oxygen vacancy near the a-SiO2/a-InGaZnO4 interface, 5.4 Å into the amorphous InGaZnO4 from interface 1, at a site bonded to 2 Ga + 1 In + 1 Zn by r2SCAN meta-GGA (remark: one site in one model; one charge is only metastable; the glass itself may hold the carrier; not converged with the cell's size; a lower structure may be missing; the same calculation in HSE06 missed its lab check) => Et − Ev (+2/0), a-InGaZnO4 2.19 eV
tin on the gallium site with added fluorine near the interface of a-Al2O3 on a-InGaZnO4, 0.6 Å into the amorphous InGaZnO4 from interface 1 by HISS (remark: one site in one model; includes a wider rearrangement of the stack; the same calculation in HSE06 missed its lab check) => Et − Ev (+2/0), a-InGaZnO4 1.68 eV